| Compound | Space group | System | Theory | Remark | Result |
|---|---|---|---|---|---|
| cubic Al2La | Fd-3m | nearest-neighbor N(i)–V(Al) pair | PBEsol | not checked against measurements | ΔE_f relative to the most stable N site (Al-rich limit set by E_f = 0 for a native defect) 1.95 eV; ΔE_f relative to the most stable N site (La-rich limit set by E_f = 0 for a native defect) 0.75 eV; formation energy above that of the most favorable N site, for chemical potentials at the middle of their allowed range 1.35 eV |
| tetragonal LaSi2 | I4_1/amd | nearest-neighbor N(i)–V(La) pair | RPBE | not checked against measurements | ΔE_f relative to the most stable N site (La-rich limit set by E_f = 0 for a native defect) 2.61 eV; ΔE_f relative to the most stable N site (Si-rich limit set by E_f = 0 for a native defect) 0.00 eV; formation energy above that of the most favorable N site, for chemical potentials at the middle of their allowed range 0.99 eV |
| Ru2Si | Pnma | interstitial N next to a vacancy of Ru, vacancy on the 4c Ru site whose nearest neighbor is Si at 2.45 Å | PBEsol | not checked against measurements | ΔE_f relative to the most stable N site (Ru-rich limit set by E_f = 0 for a native defect) 1.14 eV; ΔE_f relative to the most stable N site (Si-rich limit set by E_f = 0 for a native defect) 0.46 eV; formation energy above that of the most favorable N site, for chemical potentials at the middle of their allowed range 0.80 eV |
| tetragonal W5Si3 | I4/mcm | nearest-neighbor N(i)–V(W) pair, vacancy on the 16k W site, in a hole beside the vacant site | r²SCAN | not checked against measurements; a lower pair with a displaced host atom isn't counted | ΔE_f relative to the most stable N site (W-rich limit set by E_f = 0 for a native defect) 1.19 eV; ΔE_f relative to the most stable N site (Si-rich limit set by E_f = 0 for a native defect) 0.60 eV; formation energy above that of the most favorable N site, for chemical potentials at the middle of their allowed range 0.60 eV |
| cubic Al2Ca | Fd-3m | nearest-neighbor N(i)–V(Ca) pair | r²SCAN | not checked against measurements; a host atom left its site as it relaxed | ΔE_f relative to the most stable N site (Al-rich limit set by E_f = 0 for a native defect) 0.68 eV; ΔE_f relative to the most stable N site (Ca-rich limit set by E_f = 0 for a native defect) 2.96 eV; formation energy above that of the most favorable N site, for chemical potentials at the middle of their allowed range 1.82 eV |